Task: estimate the r2SCAN+SOC result for the (100) surface of Pt2AgZn2 (space group P4/mbm) (11.0 Å film).
Answer: N(E) within ~0.2 eV of EF 0.255 states/eV per atom

Q: What does vdW-DF3-opt1 give for the (11-20) surface of TaWMo2P4 (space group P3m1) (8.1 Å film)?
A: The N(E) within ~0.2 eV of EF is 0.831 states/eV per atom.